DFT results

* KCu2NbSe4 (Ama2, no. 40): r²SCAN with spin-orbit coupling spin splitting at the top of the valence band with the r2SCAN meta-GGA 0.000 meV, linear spin-splitting coefficient at the valence band maximum (r2SCAN) 0.03 eV Å, proportion of Rashba-type spin texture at the VB edge calculated with r²SCAN 0.00 %, r²SCAN spin-splitting energy ΔE at the CBM 1 meV, valley splitting energy at the top of the valence band with the r2SCAN meta-GGA 0.000 meV
* Cs6MgS4 (P63mc, no. 186): r²SCAN with spin-orbit coupling spin splitting at the top of the valence band with the r2SCAN meta-GGA 0.000 meV, linear spin-splitting coefficient at the valence band maximum (r2SCAN) 0.03 eV Å, proportion of Rashba-type spin texture at the VB edge calculated with r²SCAN 0.00 %, r²SCAN spin-splitting energy ΔE at the CBM 0.000 meV, linear-in-k spin-splitting parameter of the conduction band edge from r²SCAN 0.01 eV Å